O vacancy close to the o-HfO2(100)/a-SiO2 heterointerface, 5.8 Å into the orthorhombic HfO2 from interface 1, at a site bonded to 3 Hf; HISS (remark: one site in one model; shallow levels aren't counted); stable charge with the Fermi level at the VBM of orthorhombic HfO2: 2 e; stable charge with the Fermi level at the CBM of orthorhombic HfO2: -2 e
O vacancy close to the o-HfO2(100)/a-Al2O3 heterointerface, 1.0 Å into the amorphous Al2O3 from interface 2, at a site bonded to 2 Al + 1 Hf; TASK (remark: one site in one model; shallow levels aren't counted; a lower structure may be missing); stable charge with the Fermi level at the VBM of orthorhombic HfO2: 2 e; stable charge with the Fermi level at the CBM of orthorhombic HfO2: 0.00 e